With r2SCAN+rVV10, we obtain for the reaction H2S(g) → SH* + H* (dissociative adsorption; SH goes to the In atom and H to the P atom) at two bonded surface atoms (bare In and bare P) on clean InP(111)A-2×2 (1.80 nm² cell) (remark: not checked against measurements) an adsorption energy before reaction (negative if bound) of -0.45 eV and a reaction energy (from the separated reactants to the product) of -1.02 eV.
Calculations on the etch step (*Ge)2(*GeH)Ge(SH) + HCl(g) → (*Ge)2(*GeH)GeCl + H2S(g) (HCl replacing SH) on SH/H-terminated Ge(100)-(2×1) (one of each per dimer, all SH on one side of the row) (at the Ge that starts bonded to S at 2.27, Ge at 2.45, Ge at 2.46 and Ge at 2.51 Å, whose 2.27 Å bond breaks, 1.28 nm² cell) with HSE06-D3(BJ)//r2SCAN+rVV10 (remark: not checked against measurements) yield an adsorption energy before reaction (negative if bound) of -0.41 eV, a reaction energy (from the separated reactants to the separated products) of -0.14 eV, a reaction energy (from the separated reactants to the adsorbed products, before desorption) of -0.39 eV and a desorption energy of the gaseous product of 0.26 eV.
With r2SCAN+rVV10, we obtain for the reaction (O)2Sn(NMe2)2* + H2O → (O)2Sn(NMe2)(OH)* + HNMe2 (co-reactant's ligand exchange; following O-H* + Sn(NMe2)4 → O-Sn(NMe2)3* + HNMe2 and then O-H* + O-Sn(NMe2)3* → (O)2Sn(NMe2)2* + HNMe2; the grafted Sn is bonded to two O of the surface) on a-SiO2 at a surface coverage of 4.1 OH/nm² (1.45 nm² cell) (remark: not checked against measurements; one patch of a glass that a learned potential made) an adsorption energy before reaction (negative if bound) of -0.81 eV, a reaction energy (from the separated reactants to the separated products) of -0.05 eV, a reaction energy (from the separated reactants to the separated products, at the best site found) of -0.29 eV, a reaction energy (from the separated reactants to the adsorbed products, before desorption) of -1.58 eV and a desorption energy of the gaseous product of 1.53 eV.
With rev-vdW-DF2//r2SCAN+rVV10, we obtain for the reaction O-H* + Sn(NMe2)4 → O-Sn(NMe2)3* + HNMe2 (first ligand exchange) on hydroxylated monoclinic HfO2(-111) with 2.3 terminal OH, 2.3 bridging OH and 2.3 H2O per nm² (1.31 nm² cell) (remark: not checked against measurements) an adsorption energy before reaction (negative if bound) of -1.07 eV, a reaction energy (from the separated reactants to the separated products) of -0.13 eV, a reaction energy (from the separated reactants to the separated products, at the best site found) of -1.45 eV, a reaction energy (from the separated reactants to the adsorbed products, before desorption) of -1.09 eV and a desorption energy of the gaseous product of 0.96 eV.
With r2SCAN+rVV10, we obtain for the reaction H2(g) + Cl* → H* + HCl(g) (exchange with a surface group; the molecule's H atom bonds to the surface group's Cl atom, and the rest of the molecule stays on the surface) at a surface In atom on otherwise unpassivated InN(10-10) surface (a neighbouring N bears H, 1.61 nm² cell) (remark: not checked against measurements) an adsorption energy before reaction (negative if bound) of -0.16 eV, a reaction energy (from the separated reactants to the separated products) of 1.31 eV, a reaction energy (from the separated reactants to the adsorbed products, before desorption) of 1.03 eV and a desorption energy of the gaseous product of 0.28 eV.
Calculations on the reaction SiH4(g) → SiH3* + H* (dissociative adsorption) at the two atoms of one dimer (bare Si and bare Si) on otherwise H-covered 3C-SiC(001)-2×1 (1.52 nm² cell) with HSE06-D3(BJ)//r2SCAN+rVV10 (remark: not checked against measurements) yield an adsorption energy before reaction (negative if bound) of -0.70 eV and a reaction energy (from the separated reactants to the product) of -3.34 eV.
Calculations on the etch step Cl2(g) → Cl (on a further Si) + Cl (on a further Si and its neighbour Si), with the surface's Si-Si parted (the first reaction of Cl2 near the C-Si dimer bond of (*Si)2(*SiCl)CCl; C in place of the reacting Si atom) on Si(100)-(2×1):Cl with one Cl per dimer atom (1.18 nm² cell) with HSE06-D3(BJ)//r2SCAN+rVV10 (remark: not checked against measurements) yield an adsorption energy before reaction (negative if bound) of -0.19 eV and a reaction energy (from the separated reactants to the product) of -1.36 eV.
Calculations on the etch step CH3F(g) → CH3 (on 1 O) + F (on 3 Y) (CH3F breaking its C-F bond) on clean bixbyite-type Y2O3(111) (1.94 nm² cell) with rev-vdW-DF2//r2SCAN+rVV10 (remark: not checked against measurements) yield an adsorption energy before reaction (negative if bound) of -0.70 eV and a reaction energy (from the separated reactants to the product) of -2.81 eV.